Computed values

Task: estimate the PET-OMat-S (machine-learned potential) result for the Fe-Al compound Fe$_2$Al$_3$ in P$\bar{3}$m1 (in the Fe$_2$Ga$_3$ lattice) (remark: without LO-TO splitting).
Answer: ω$_{max}$(Γ) 376 cm⁻¹

Task: estimate the PBEsol result for ScIn2N3 in P-3m1 (-0.5% biaxial strain in the (0001) plane).
Answer: lowest optical-branch frequency at the BZ center (negative for an imaginary mode) 108.0 cm⁻¹, lattice thermal conductivity at 300 K, averaged over x, y and z 11.44 W/(m K), κ$_L$ (⊥ c, 300 K) 11.96 W/(m K), lattice thermal conductivity in the c direction at 300 K 10.39 W/(m K) and Tr(κ$_L$)/3 at 300 K with zero isotopic mass variance 11.45 W/(m K)

Task: estimate the rVV10 result for NaTaOCl$_4$ in C2.
Answer: V/N 22.6 Å³ per atom

Task: estimate the HSE06 result for SnPbGeSi in I2$_1$2$_1$2$_1$.
Answer: calculated VBM–CBM gap 0.00 eV